Relaxed structures from a DFT study of these cases:
- a 2-atom Pd cluster on α-cristobalite SiO2(101) with 2.4 OSiMe3 and 2.4 OH per nm²
- a single Pd adatom on α-cristobalite SiO2(101) with 2.4 OSiMe3 and 2.4 OH per nm²
- a 3-atom Pd cluster on α-cristobalite SiO2(101) with 2.4 OSiMe3 and 2.4 OH per nm²
- a 4-atom Pd cluster on α-cristobalite SiO2(101) with 2.4 OSiMe3 and 2.4 OH per nm²
- a 5-atom Pd cluster on α-cristobalite SiO2(101) with 2.4 OSiMe3 and 2.4 OH per nm²
- a 6-atom Pd cluster on α-cristobalite SiO2(101) with 2.4 OSiMe3 and 2.4 OH per nm²

They can include metastable forms and reference structures, such as a clean host or a free molecule. Learned potentials proposed many of the starting structures, and made any amorphous part.

A slab (C12H48O64Pd5Si36), relaxed in PBEsol with the first 40 atoms held:
165
Lattice="12.8567 0 0 -2.0524 12.6918 0 0 0 30.6" pbc="T T F"
H 7.08 2.814 2
H 3.353 5.987 2
H -0.375 9.16 2
H 8.755 12.333 2
H 1.73 0.184 2.474
H 10.859 3.357 2.474
H 7.132 6.53 2.474
H 3.405 9.703 2.474
O 5.86 1.102 3.332
O 2.133 4.275 3.332
O 11.262 7.448 3.332
O 7.535 10.621 3.332
Si 6.589 2.542 3.355
Si 2.862 5.715 3.355
Si -0.866 8.888 3.355
Si 8.264 12.061 3.355
Si 2.254 0.294 3.843
O 9.266 0.518 3.774
Si 11.383 3.467 3.843
O 5.539 3.691 3.774
Si 7.656 6.64 3.843
O 1.812 6.864 3.774
Si 3.929 9.813 3.843
O 10.942 10.037 3.774
O 0 2.816 3.898
O 9.129 5.989 3.898
O 5.402 9.162 3.898
O 1.675 12.335 3.898
Si 5.232 0.017 4.345
O 2.383 1.84 4.29
Si 1.505 3.19 4.345
O 11.512 5.013 4.29
Si 10.634 6.363 4.345
O 7.785 8.186 4.29
Si 6.907 9.536 4.345
O 4.058 11.358 4.29
O 7.806 2.577 4.414
O 4.078 5.75 4.414
O 0.351 8.923 4.414
O 9.48 12.096 4.414
Si 1.65 8.068 4.839
Si 9.114 1.719 4.865
O 10.416 2.68 4.88
Si 5.378 4.891 4.859
O 6.687 5.847 4.882
O 2.962 9.019 4.883
Si 10.781 11.232 4.857
O -0.771 12.194 4.883
O 5.242 0.643 5.848
O 10.664 6.99 5.848
O 6.921 10.171 5.846
O 1.513 3.807 5.86
O 1.409 7.452 6.311
O 10.587 10.589 6.332
O 8.993 1.132 6.375
O 5.173 4.295 6.352
O 0.534 1.886 7.346
O 9.673 5.043 7.294
O 5.939 8.213 7.279
O 2.123 11.402 7.256
Si 4.835 0.188 7.354
Si 1.17 3.374 7.388
Si 10.308 6.533 7.364
Si 6.542 9.713 7.357
O 3.692 6.89 7.541
O 7.402 3.779 7.699
Si 2.202 7.493 7.717
O -0.07 9.983 7.745
Si 5.887 4.33 7.81
Si -1.563 10.618 7.795
O 11.159 0.635 7.927
Si 9.635 1.183 7.871
O 3.75 1.2 8.005
O 9.208 7.529 8.025
O 5.425 10.693 8.013
O 0.072 4.342 8.092
O 6.153 0.238 8.29
O 2.49 3.462 8.32
Si 8.862 4.093 8.337
O 11.634 6.577 8.288
Si 5.112 7.217 8.259
O 2.325 9.006 8.297
O 7.846 9.782 8.304
Si 1.419 10.357 8.285
O -1.417 12.141 8.31
Si 12.699 0.849 8.384
O 5.94 5.835 8.426
O 9.646 2.684 8.489
O 8.748 0.217 8.818
O 5.068 3.372 8.821
O 1.39 6.574 8.758
O 10.398 9.765 8.833
Si 3.681 2.538 8.92
Si 0.011 5.736 8.928
Si 9.043 8.881 8.92
Si 5.32 12.056 8.897
O 8.798 4.749 9.827
O 4.919 7.826 9.756
H 4.499 8.701 9.826
O 1.403 10.934 9.8
O 0.055 1.296 9.95
H 8.47 5.663 9.885
H -0.665 8.26 9.874
H 0.642 11.562 10.2
H -0.223 2.177 10.253
O 8.703 8.457 10.434
O 3.402 2.165 10.476
O -0.14 5.496 10.523
O 5.033 11.695 10.455
H 7.638 2.065 10.627
H 3.725 5.264 10.895
H 10.833 7.787 10.91
C -0.967 8.105 10.919
H 5.896 1.881 10.972
H 2.392 7.173 11.07
Pd 1.998 0.25 11.276
C 6.906 1.737 11.382
H 5.21 4.428 11.408
H -1.069 9.176 11.358
Pd 2.685 11.372 11.537
H 9.705 0.143 11.629
H 0.884 3.761 11.557
H 6.212 9.905 11.572
C 4.163 4.636 11.685
Si -0.003 6.721 11.701
Si 3.262 3.023 11.934
H 5.902 8.19 11.92
Si 5.188 12.661 11.867
C 1.797 7.156 11.995
Si 8.312 8.635 12.048
C 6.512 9.06 12.21
H 9.414 10.867 12.154
H 7.029 2.404 12.252
C 1.443 3.172 12.302
Pd 0.608 9.296 12.284
Pd -1.432 11.052 12.335
H 1.018 2.144 12.364
H 7.968 6.204 12.399
H 2.045 8.141 12.541
C 6.96 12.587 12.451
H 4.177 5.226 12.616
H 2.235 6.411 12.681
H 9.648 6.661 12.789
C 9.387 9.964 12.831
C 8.6 6.984 12.855
H 1.762 10.313 12.898
H 7.235 11.603 12.855
H 11.228 5.391 13.042
C 3.946 11.886 13.005
H 10.425 9.554 13.059
H 9.163 0.642 13.249
H 5.117 2.019 13.308
H 1.292 3.636 13.291
C -0.743 6.009 13.255
H 6.274 9.316 13.256
C 4.025 2.123 13.372
Pd 0.925 11.785 13.361
H 3.59 1.089 13.452
H 4.293 10.96 13.498
H -0.007 5.369 13.767
H 8.951 10.289 13.79
H 3.535 12.559 13.776
H 8.336 7.04 13.925
H -1.028 6.813 13.953
H 3.774 2.67 14.297

A slab (C12H48O64Pd5Si36), relaxed in rev-vdW-DF2 with the first 40 atoms held:
165
Lattice="12.8567 0 0 -2.0524 12.6918 0 0 0 30.6" pbc="T T F"
H 7.08 2.814 2
H 3.353 5.987 2
H -0.375 9.16 2
H 8.755 12.333 2
H 1.73 0.184 2.474
H 10.859 3.357 2.474
H 7.132 6.53 2.474
H 3.405 9.703 2.474
O 5.86 1.102 3.332
O 2.133 4.275 3.332
O 11.262 7.448 3.332
O 7.535 10.621 3.332
Si 6.589 2.542 3.355
Si 2.862 5.715 3.355
Si -0.866 8.888 3.355
Si 8.264 12.061 3.355
Si 2.254 0.294 3.843
O 9.266 0.518 3.774
Si 11.383 3.467 3.843
O 5.539 3.691 3.774
Si 7.656 6.64 3.843
O 1.812 6.864 3.774
Si 3.929 9.813 3.843
O 10.942 10.037 3.774
O 0 2.816 3.898
O 9.129 5.989 3.898
O 5.402 9.162 3.898
O 1.675 12.335 3.898
Si 5.232 0.017 4.345
O 2.383 1.84 4.29
Si 1.505 3.19 4.345
O 11.512 5.013 4.29
Si 10.634 6.363 4.345
O 7.785 8.186 4.29
Si 6.907 9.536 4.345
O 4.058 11.358 4.29
O 7.806 2.577 4.414
O 4.078 5.75 4.414
O 0.351 8.923 4.414
O 9.48 12.096 4.414
Si 9.109 1.719 4.859
O 10.419 2.677 4.892
Si 5.376 4.889 4.863
O 6.689 5.845 4.893
Si 1.649 8.065 4.855
O 2.965 9.016 4.893
Si 10.778 11.226 4.869
O -0.769 12.19 4.894
O 10.65 7.006 5.848
O 6.929 10.163 5.849
O 5.252 0.648 5.853
O 1.561 3.821 5.851
O 1.404 7.466 6.341
O 10.57 10.571 6.343
O 8.929 1.116 6.355
O 5.155 4.281 6.35
O 2.061 11.422 7.224
Si 4.767 0.22 7.348
O 0.417 1.933 7.262
O 9.514 5.123 7.264
O 5.82 8.262 7.299
Si 6.462 9.754 7.35
Si 1.095 3.409 7.351
Si 10.195 6.6 7.356
O 3.609 6.875 7.694
Si 9.593 1.201 7.836
O 7.338 3.709 7.77
Si 5.839 4.329 7.824
Si 2.122 7.517 7.795
O -0.131 9.995 7.841
Si -1.628 10.637 7.835
O 11.089 0.577 7.865
O 3.662 1.262 7.927
O -0.03 4.442 7.902
O 5.339 10.804 7.882
O 9.096 7.642 7.952
Si 12.619 0.879 8.309
Si 8.821 4.097 8.321
Si 5.073 7.227 8.315
Si 1.373 10.408 8.303
O -1.457 12.192 8.269
O 6.028 0.274 8.377
O 9.697 2.728 8.388
O 2.33 3.457 8.404
O 5.952 5.858 8.384
O 11.473 6.622 8.356
O 2.266 9.045 8.356
O 7.718 9.854 8.365
O 8.659 0.317 8.816
O 4.945 3.433 8.831
O 1.232 6.637 8.818
Si 3.582 2.549 8.926
Si -0.125 5.738 8.883
Si 8.931 8.937 8.94
O 10.296 9.822 8.878
Si 5.263 12.099 8.86
O 8.813 4.7 9.839
O 4.984 7.799 9.836
O 1.385 11.165 9.76
O -0.077 1.413 9.865
H 8.354 5.545 9.982
H 12.445 2.287 10.134
H 4.343 8.5 10.061
H 0.51 11.515 10.23
H -0.505 8.266 10.293
O -0.296 5.27 10.428
O 8.574 8.459 10.435
O 5.098 11.646 10.415
O 3.376 2.107 10.473
H 7.689 2.042 10.736
H 5.931 1.797 10.898
H 3.86 5.192 11.022
H 10.775 7.805 10.954
Pd 1.388 0.177 11.236
C -1.017 7.899 11.195
C 6.897 1.664 11.403
H 2.055 7.122 11.434
Pd 2.694 11.433 11.435
H 5.316 4.292 11.497
H 0.961 3.724 11.571
H 7.702 12.639 11.629
H 6.084 9.756 11.669
C 4.276 4.513 11.783
Si -0.269 6.306 11.771
Si 5.224 12.575 11.824
H -0.88 8.697 11.944
Si 3.301 2.919 11.96
H 7.359 5.963 12.025
Si 8.104 8.331 12.034
H 5.626 8.109 12.143
H 9.136 6.046 12.183
Pd 2.032 9.017 12.242
H 6.913 2.296 12.303
C 1.479 6.727 12.316
C 6.353 8.914 12.319
Pd 10.743 11.116 12.26
C 1.501 3.189 12.362
H 1.017 2.206 12.527
C 8.194 6.519 12.486
C 6.983 12.517 12.457
H 4.3 5.06 12.74
Pd 0.413 11.117 12.652
H 10.828 4.838 12.751
H 2.074 5.917 12.753
H 10.318 9.247 12.837
H 7.209 11.576 12.974
C 11.655 5.446 13.147
C 9.24 9.368 13.12
H 8.937 10.443 13.101
H 3.024 11.304 13.134
C 4.129 11.759 13.144
H 9.21 0.647 13.169
H 1.37 7.5 13.158
H 3.566 0.867 13.321
C 3.993 1.884 13.35
H 1.407 3.757 13.301
H 5.087 1.82 13.36
H 6.258 9.238 13.369
H 4.682 10.897 13.544
H 8.094 6.396 13.576
H -0.544 4.779 13.721
H 11.233 6.185 13.846
H 3.984 12.494 13.952
H 9.165 9.066 14.177
H 3.674 2.351 14.297

A slab (C12H48O64Pd5Si36, net moment 2 μB), relaxed in PBEsol with the first 40 atoms held:
165
Lattice="12.8567 0 0 -2.0524 12.6918 0 0 0 30.6" pbc="T T F"
H 7.08 2.814 2
H 3.353 5.987 2
H -0.375 9.16 2
H 8.755 12.333 2
H 1.73 0.184 2.474
H 10.859 3.357 2.474
H 7.132 6.53 2.474
H 3.405 9.703 2.474
O 5.86 1.102 3.332
O 2.133 4.275 3.332
O 11.262 7.448 3.332
O 7.535 10.621 3.332
Si 6.589 2.542 3.355
Si 2.862 5.715 3.355
Si -0.866 8.888 3.355
Si 8.264 12.061 3.355
Si 2.254 0.294 3.843
O 9.266 0.518 3.774
Si 11.383 3.467 3.843
O 5.539 3.691 3.774
Si 7.656 6.64 3.843
O 1.812 6.864 3.774
Si 3.929 9.813 3.843
O 10.942 10.037 3.774
O 0 2.816 3.898
O 9.129 5.989 3.898
O 5.402 9.162 3.898
O 1.675 12.335 3.898
Si 5.232 0.017 4.345
O 2.383 1.84 4.29
Si 1.505 3.19 4.345
O 11.512 5.013 4.29
Si 10.634 6.363 4.345
O 7.785 8.186 4.29
Si 6.907 9.536 4.345
O 4.058 11.358 4.29
O 7.806 2.577 4.414
O 4.078 5.75 4.414
O 0.351 8.923 4.414
O 9.48 12.096 4.414
Si 9.107 1.72 4.847
Si 1.65 8.068 4.846
O 10.416 2.673 4.884
Si 5.38 4.891 4.858
O 6.688 5.847 4.882
O 2.963 9.015 4.883
Si 10.782 11.231 4.868
O -0.771 12.195 4.882
O 10.663 7.001 5.841
O 6.961 10.157 5.85
O 5.252 0.619 5.858
O 1.527 3.823 5.854
O 8.887 1.116 6.331
O 1.402 7.469 6.327
O 5.19 4.296 6.353
O 10.61 10.622 6.366
O 0.479 1.919 7.28
O 9.614 5.089 7.279
O 5.867 8.239 7.251
Si 6.51 9.724 7.346
O 2.107 11.423 7.321
Si 4.827 0.207 7.373
Si 1.132 3.403 7.374
Si 10.254 6.578 7.351
O 3.637 6.891 7.611
O 11.105 0.567 7.699
Si 9.604 1.167 7.781
O 7.386 3.77 7.775
Si 5.874 4.346 7.825
Si 2.153 7.526 7.759
O -0.107 10.052 7.885
Si -1.606 10.669 7.865
O 5.394 10.756 7.911
O 3.744 1.26 7.955
O 0.025 4.402 8.029
O 9.148 7.599 7.952
O 6.126 0.273 8.344
Si 12.581 0.89 8.276
Si 8.887 4.071 8.316
O 11.555 6.645 8.312
Si 5.084 7.235 8.26
O 2.277 9.032 8.341
O 9.724 2.681 8.352
O 2.415 3.458 8.357
O 5.938 5.865 8.409
O 7.751 9.777 8.381
Si 1.402 10.413 8.387
O -1.501 12.206 8.383
O 8.736 0.262 8.796
O 5.011 3.432 8.838
O 1.307 6.625 8.798
Si 3.645 2.555 8.923
Si -0.068 5.774 8.901
Si 8.983 8.883 8.942
O 10.329 9.795 8.874
Si 5.322 12.071 8.862
O 12.546 1.527 9.797
O 8.946 4.614 9.845
O 4.95 7.853 9.761
H 4.52 8.722 9.838
H 12.079 2.373 9.921
O 1.487 11.042 9.87
H 8.42 5.393 10.093
O 8.705 8.38 10.444
H -0.232 8.566 10.429
O 5.139 11.615 10.402
O 3.402 2.132 10.461
O -0.297 5.475 10.477
H 0.681 11.131 10.47
H 7.809 1.967 10.875
H 6.042 1.761 10.99
H 10.968 8.159 11.028
H 3.951 5.136 11.161
H 6.911 5.93 11.283
C -0.82 8.203 11.291
H 2.211 7.128 11.439
H 6.233 9.772 11.441
C 6.996 1.575 11.509
H 0.955 3.749 11.548
Pd -1.284 10.565 11.649
Pd 0.473 0.426 11.656
H 5.343 4.17 11.707
H 9.702 0.017 11.761
Si -0.164 6.517 11.791
Si 5.218 12.455 11.844
C 4.291 4.418 11.924
Si 8.011 8.071 11.936
Si 3.266 2.857 11.962
H 8.501 5.582 12.071
C 7.625 6.249 12.065
H 5.558 8.248 12.052
H -0.632 8.85 12.213
C 6.387 8.961 12.167
C 1.477 3.199 12.346
C 1.611 6.769 12.29
H 7.004 2.161 12.442
H 2.911 11.769 12.424
Pd 9.229 11.774 12.456
Pd 0.685 12.112 12.493
H 0.931 2.239 12.556
C 6.952 12.321 12.572
H 2.082 5.857 12.681
H 4.261 4.93 12.901
H 10.641 5.605 12.855
H 7.177 11.271 12.874
C 3.913 11.658 12.915
H 7.1 6.096 13.025
H 4.109 10.578 13.011
H 4.969 1.417 13.129
H 1.651 7.542 13.077
H 9.557 9.61 13.146
C 11.695 5.73 13.15
H 6.339 9.384 13.183
C 3.946 1.766 13.315
H 1.403 3.786 13.278
H 10.092 7.91 13.323
C 9.2 8.554 13.281
H 9.075 0.296 13.447
H -0.758 4.73 13.38
H 3.28 0.886 13.589
Pd -1.489 11.994 13.907
H 3.848 12.091 13.925
H 11.727 6.33 14.074
H 3.96 2.361 14.248
H 8.691 8.496 14.259

A slab (C12H48O64Pd5Si36, net moment 2 μB), relaxed in rev-vdW-DF2 with the first 40 atoms held:
165
Lattice="12.8567 0 0 -2.0524 12.6918 0 0 0 30.6" pbc="T T F"
H 7.08 2.814 2
H 3.353 5.987 2
H -0.375 9.16 2
H 8.755 12.333 2
H 1.73 0.184 2.474
H 10.859 3.357 2.474
H 7.132 6.53 2.474
H 3.405 9.703 2.474
O 5.86 1.102 3.332
O 2.133 4.275 3.332
O 11.262 7.448 3.332
O 7.535 10.621 3.332
Si 6.589 2.542 3.355
Si 2.862 5.715 3.355
Si -0.866 8.888 3.355
Si 8.264 12.061 3.355
Si 2.254 0.294 3.843
O 9.266 0.518 3.774
Si 11.383 3.467 3.843
O 5.539 3.691 3.774
Si 7.656 6.64 3.843
O 1.812 6.864 3.774
Si 3.929 9.813 3.843
O 10.942 10.037 3.774
O 0 2.816 3.898
O 9.129 5.989 3.898
O 5.402 9.162 3.898
O 1.675 12.335 3.898
Si 5.232 0.017 4.345
O 2.383 1.84 4.29
Si 1.505 3.19 4.345
O 11.512 5.013 4.29
Si 10.634 6.363 4.345
O 7.785 8.186 4.29
Si 6.907 9.536 4.345
O 4.058 11.358 4.29
O 7.806 2.577 4.414
O 4.078 5.75 4.414
O 0.351 8.923 4.414
O 9.48 12.096 4.414
Si 9.106 1.718 4.854
O 10.418 2.673 4.894
Si 5.378 4.889 4.864
O 6.689 5.847 4.893
Si 1.648 8.064 4.854
O 2.965 9.014 4.892
Si 10.78 11.227 4.876
O -0.768 12.192 4.893
O 1.543 3.839 5.847
O 10.658 7.015 5.841
O 5.237 0.642 5.852
O 6.953 10.165 5.851
O 8.888 1.101 6.337
O 1.397 7.451 6.332
O 5.181 4.277 6.355
O 10.599 10.603 6.372
O 0.442 1.919 7.224
Si 1.097 3.405 7.349
O 9.555 5.112 7.257
Si 10.213 6.6 7.347
O 5.832 8.25 7.256
Si 6.472 9.742 7.344
O 2.081 11.418 7.279
Si 4.781 0.217 7.357
O 11.092 0.537 7.749
O 3.621 6.854 7.655
Si 9.595 1.161 7.796
O 7.367 3.723 7.804
Si 5.858 4.324 7.833
Si 2.136 7.503 7.775
O 3.677 1.26 7.937
O 9.11 7.637 7.938
O -0.121 10.019 7.911
Si -1.614 10.662 7.873
O 5.346 10.783 7.887
O -0.032 4.416 7.952
O 6.074 0.303 8.34
Si 12.589 0.892 8.266
O 9.738 2.689 8.341
Si 8.876 4.069 8.309
O 11.5 6.648 8.336
Si 5.081 7.221 8.273
O 2.278 9.021 8.34
O 2.348 3.462 8.381
O 5.955 5.855 8.399
O 7.703 9.812 8.398
Si 1.403 10.405 8.369
O -1.474 12.212 8.358
O 8.694 0.281 8.809
O 4.961 3.429 8.836
O 1.261 6.617 8.811
Si 3.589 2.551 8.923
Si -0.114 5.752 8.882
O 10.293 9.824 8.899
Si 5.27 12.093 8.851
Si 8.937 8.91 8.951
O -0.232 1.554 9.778
O 8.95 4.639 9.835
O 4.974 7.836 9.783
O 1.526 11.085 9.833
H 4.513 8.687 9.885
H 12.095 2.351 9.958
H 8.414 5.417 10.061
O -0.331 5.371 10.444
H -0.373 8.442 10.444
O 8.64 8.386 10.447
O 5.07 11.642 10.394
O 3.36 2.125 10.468
H 0.745 11.172 10.451
H 7.605 2.028 10.687
H 5.855 1.791 10.913
H 10.823 7.934 10.915
H 3.756 5.206 10.986
H 6.778 5.987 11.201
C -0.999 8.035 11.257
C 6.837 1.654 11.384
H 6.204 9.83 11.401
H 0.859 3.685 11.499
H 5.209 4.322 11.5
H 2.079 7.066 11.518
Pd -1.41 10.504 11.518
Pd 0.704 0.365 11.639
H 9.573 0.33 11.733
C 4.166 4.545 11.766
Si -0.291 6.384 11.791
Si 5.122 12.555 11.797
Si 3.218 2.94 11.933
Si 7.92 8.083 11.935
C 7.453 6.273 12.023
H 8.307 5.582 12.066
H 5.479 8.398 12.159
H -0.937 8.691 12.174
C 6.349 9.07 12.179
Pd 9.203 11.966 12.228
H 6.886 2.288 12.283
C 1.409 3.195 12.312
C 1.449 6.755 12.366
H 2.853 11.835 12.396
C 6.871 12.527 12.509
H 0.905 2.229 12.56
H 4.173 5.108 12.712
H 10.491 5.421 12.746
H 7.202 11.489 12.745
Pd 0.682 11.685 12.68
H 1.943 5.92 12.874
C 3.844 11.754 12.91
H 6.879 6.125 12.952
H 4.065 10.685 13.041
C 11.529 5.536 13.091
H 1.401 7.603 13.069
H 1.306 3.801 13.226
H 6.369 9.57 13.159
H 4.988 1.794 13.334
H 11.921 4.531 13.304
C 9.106 8.464 13.324
H 9.491 9.5 13.268
H 8.963 0.446 13.424
H 3.405 0.942 13.383
C 3.903 1.94 13.352
H 9.966 7.783 13.356
Pd -1.624 11.854 13.878
H 3.764 12.223 13.9
H 11.519 6.104 14.034
H 3.637 2.448 14.294
H 8.558 8.358 14.275

A slab (C12H48O64Pd6Si36), relaxed in r2SCAN+rVV10 with the first 40 atoms held:
166
Lattice="12.8567 0 0 -2.0524 12.6918 0 0 0 30.6" pbc="T T F"
H 7.08 2.814 2
H 3.353 5.987 2
H -0.375 9.16 2
H 8.755 12.333 2
H 1.73 0.184 2.474
H 10.859 3.357 2.474
H 7.132 6.53 2.474
H 3.405 9.703 2.474
O 5.86 1.102 3.332
O 2.133 4.275 3.332
O 11.262 7.448 3.332
O 7.535 10.621 3.332
Si 6.589 2.542 3.355
Si 2.862 5.715 3.355
Si -0.866 8.888 3.355
Si 8.264 12.061 3.355
Si 2.254 0.294 3.843
O 9.266 0.518 3.774
Si 11.383 3.467 3.843
O 5.539 3.691 3.774
Si 7.656 6.64 3.843
O 1.812 6.864 3.774
Si 3.929 9.813 3.843
O 10.942 10.037 3.774
O 0 2.816 3.898
O 9.129 5.989 3.898
O 5.402 9.162 3.898
O 1.675 12.335 3.898
Si 5.232 0.017 4.345
O 2.383 1.84 4.29
Si 1.505 3.19 4.345
O 11.512 5.013 4.29
Si 10.634 6.363 4.345
O 7.785 8.186 4.29
Si 6.907 9.536 4.345
O 4.058 11.358 4.29
O 7.806 2.577 4.414
O 4.078 5.75 4.414
O 0.351 8.923 4.414
O 9.48 12.096 4.414
Si 9.1 1.722 4.831
Si 5.378 4.894 4.847
Si 1.646 8.068 4.843
O 10.412 2.664 4.867
O 6.682 5.847 4.864
O 2.956 9.014 4.867
Si 10.776 11.234 4.854
O -0.773 12.186 4.866
O 1.565 3.808 5.837
O 10.721 7.007 5.827
O 5.248 0.605 5.852
O 6.946 10.145 5.851
O 8.835 1.122 6.3
O 5.197 4.311 6.338
O 1.402 7.506 6.335
O 10.571 10.642 6.344
O 9.601 5.068 7.109
O 0.52 1.863 7.237
O 5.804 8.258 7.24
Si 1.126 3.358 7.324
Si 10.245 6.542 7.3
Si 6.497 9.713 7.343
Si 4.837 0.21 7.363
O 2.132 11.42 7.367
O 11.082 0.596 7.552
Si 9.592 1.185 7.718
O 3.577 6.941 7.693
O 7.371 3.791 7.777
Si 5.867 4.371 7.809
Si 2.079 7.524 7.796
O 9.145 7.586 7.841
O -0.148 10.124 7.811
Si -1.665 10.683 7.837
O 3.751 1.258 7.925
O -0.004 4.375 7.868
O 5.419 10.767 7.934
Si 12.521 0.904 8.225
Si 8.897 4.112 8.211
O 6.144 0.281 8.31
O 9.692 2.696 8.282
O 2.381 3.444 8.333
O 11.485 6.54 8.338
Si 5.052 7.258 8.268
O 5.889 5.887 8.381
O 2.151 9.024 8.424
O 7.738 9.712 8.372
Si 1.335 10.424 8.36
O -1.605 12.198 8.406
O 8.76 0.278 8.755
O 4.983 3.446 8.781
Si -0.11 5.662 8.837
O 1.219 6.582 8.776
O 10.317 9.753 8.821
Si 5.347 12.104 8.837
Si 3.632 2.567 8.865
Si 8.993 8.82 8.872
O 9.038 4.928 9.591
O 12.352 1.594 9.681
H 11.699 2.295 9.795
O 4.973 7.907 9.759
H 4.384 8.661 9.869
O 1.264 11.067 9.86
H 0.468 11.569 10.273
O 3.421 2.131 10.395
H 8.573 4.56 10.393
O -0.257 5.149 10.359
O 8.766 8.274 10.364
O 5.165 11.733 10.398
H 7.284 2.195 10.58
H 5.582 1.691 10.66
H 3.113 5.201 10.834
H -0.189 8.028 10.768
H 10.931 7.778 10.935
C 6.511 1.7 11.218
H 0.678 3.134 11.345
H 4.731 4.612 11.251
H 6.333 6.725 11.279
H 6.027 9.549 11.332
C -0.971 7.652 11.439
H 9.469 0.787 11.503
H 7.425 10.601 11.504
Pd 2.531 11.52 11.489
C 3.689 4.659 11.59
Si 7.129 0.032 11.725
Si 3.109 2.903 11.831
Si -0.519 5.892 11.814
H 1.407 1.429 11.926
H 10.256 4.519 11.86
Si 8.079 8.273 11.864
C 6.927 9.722 11.919
Pd 7.619 3.658 11.962
C 1.28 2.644 12.11
Pd -0.017 12.381 12.083
H 6.298 2.28 12.155
C 6.971 6.769 12.164
Pd 10.108 2.562 12.315
H 7.157 5.592 12.286
H -0.948 8.287 12.325
C 8.865 0.448 12.387
Pd 12.547 1.118 12.422
H 3.673 5.237 12.515
Pd 8.949 5.792 12.544
H 1.729 6.638 12.494
C 11.063 4.773 12.649
H 11.558 3.801 12.941
C 0.956 6.006 12.937
H 6.635 9.947 12.948
H 7.357 12.345 12.892
H 6.34 6.996 13.027
H 9.901 9.495 13
H 4.158 1.081 13.119
H 8.702 1.279 13.116
H 1.005 2.929 13.131
H 2.959 11.571 13.135
C 4.095 11.889 13.094
H 1.402 5.056 13.219
C 9.322 8.594 13.231
C 3.96 2.141 13.302
H 4.613 10.993 13.44
H 10.035 7.798 13.46
H 4.889 2.647 13.574
H 10.658 5.17 13.604
H 0.618 6.503 13.852
H 4.08 12.609 13.92
H 8.752 8.784 14.145
H 3.285 2.195 14.161
